Sn2In3Zn2N7 (P3), (0001) face by r2SCAN+rVV10 -> surface energy 1.73 J/m²
Hg3Cd4O7HCl (C2/m) by G0W0 from r2SCAN -> theoretical band gap by G0W0 2.43 eV
Rb3PbLa4Ta5O21 (P21/m) by r2SCAN meta-GGA -> volume 16.7 Å³ per atom
Rh8Co3Ge4 (P4/mmm) by r2SCAN meta-GGA -> volume 13.6 Å³ per atom
Fe8Ca7LiTe8O48 (P1) by r2SCAN+U (remark: the magnetic order is undecided) -> largest atomic moment 3.40 μB
Ta2TbSmNd4N8 (C2/m), (100) face by r2SCAN meta-GGA (remark: on (100), with the saddle 0.04 eV below the gas) -> barrier to splitting gaseous NH3 in r2SCAN 0.00 eV
Al3Na4HSi3O14 (Cc) by r2SCAN meta-GGA -> density 2.34 g/cm³, energy above competing phases 31 meV/atom, cohesive energy 5.50 eV/atom
TiAl2Si (I4/mmm), (110) surface by r2SCAN meta-GGA -> work function 4.03 eV
NbHf2C3 (P63/mmc) by r2SCAN meta-GGA -> surface energy of the lowest termination of the easiest face 2.27 J/m², work function of the lowest termination of the easiest face 4.03 eV
PbSe (Cmcm) by r2SCAN, over all directions -> mean electron effective mass 0.17 electron masses [measured: PbSe (NaCl type, Fm-3m): electron mass = 0.3 m_e (300 K, density-of-states)]
Ti3NiO8 (Cmmm) by r2SCAN+U -> shear modulus 113 GPa, Young's modulus 292 GPa
Hg3H5F5O3 (P21) by r2SCAN+rVV10 -> density 6.85 g/cm³, energy above competing phases 35 meV/atom, cohesive energy 2.97 eV/atom